Calculated properties

* ZrNiPt2 [I4/mmm, no. 139]: r2SCAN meta-GGA absolute value of the nuclear quadrupole coupling constant of nickel 24.4 MHz, highest Ni NQR frequency 12.2 MHz
* K4BiH [Cmcm]: r²SCAN+rVV10 absolute value of the nuclear quadrupole coupling constant of hydrogen 0.0075 MHz, highest H NQR frequency 0.0061 MHz
* Ba2CaReO6 [P-1]: r2SCAN meta-GGA absolute value of the nuclear quadrupole coupling constant of calcium 0.058 MHz, highest Ca NQR frequency 0.012 MHz, electric field gradient (EFG) Vzz at rhenium nuclei -21.0 ×10²¹ V/m², quadrupole asymmetry parameter for rhenium 0.02, absolute value of the nuclear quadrupole coupling constant of rhenium 984 MHz, highest Re NQR frequency 295 MHz
* PtAlTaO6 [P4_2nm, no. 102]: r2SCAN meta-GGA absolute value of the nuclear quadrupole coupling constant of tantalum 964 MHz, highest Ta NQR frequency 199 MHz
* BaMgAg2 [R3m]: r2SCAN meta-GGA absolute value of the nuclear quadrupole coupling constant of magnesium 10.7 MHz, highest Mg NQR frequency 3.22 MHz
* Li3Sc3HfSe8 [R-3m, no. 166]: r2SCAN meta-GGA absolute value of the nuclear quadrupole coupling constant of scandium 1.39 MHz, highest Sc NQR frequency 0.294 MHz, electric field gradient (EFG) Vzz at hafnium nuclei -1.52 ×10²¹ V/m², quadrupole asymmetry parameter for hafnium 0.00, absolute value of the nuclear quadrupole coupling constant of hafnium 124 MHz, highest Hf NQR frequency 26.5 MHz
* CrNiRhIr [Pmm2, no. 25]: r2SCAN meta-GGA absolute value of the nuclear quadrupole coupling constant of nickel 10.2 MHz, highest Ni NQR frequency 5.15 MHz, electric field gradient (EFG) Vzz at rhodium nuclei -3.09 ×10²¹ V/m², quadrupole asymmetry parameter for rhodium 0.82
* Zr3Pd2PtIn3 [P-62m, no. 189]: r2SCAN meta-GGA absolute value of the nuclear quadrupole coupling constant of palladium 144 MHz, highest Pd NQR frequency 43.1 MHz, electric field gradient (EFG) Vzz at indium nuclei 6.79 ×10²¹ V/m², quadrupole asymmetry parameter for indium 0.76, absolute value of the nuclear quadrupole coupling constant of indium 127 MHz, highest In NQR frequency 20.1 MHz